{"compound": "ML WSe2", "system": "one impact of a neutral 35 eV Ar atom, incident along the normal, aimed at a point 0.1 Å from the middle of the widest gap between the top atoms, on a line that passes 1.81 Å from Se at the top and 1.94 Å from Se at the top, slab at 0 K, depths below the host's highest atom, negative above it", "method": "r²SCAN molecular dynamics", "remark": "one trajectory, not a mean", "distance from the projectile to its nearest atom (at 28.4 fs) [Å]": 1.96, "distance from the projectile to its nearest atom (at 36.9 fs) [Å]": 2.14, "distance from the projectile to its nearest atom (at 83.9 fs) [Å]": 2.34, "distance from the projectile to its nearest atom (at 186 fs) [Å]": 2.81, "distance from the projectile to its nearest atom (at 237.3 fs) [Å]": 2.74, "distance from the projectile to its nearest atom (at 265.1 fs) [Å]": 4.10}